Simulation summary

## Hf4N3Si [P63/mmc], (10-12) surface plane
r²SCAN results
vacuum work function: 3.36 eV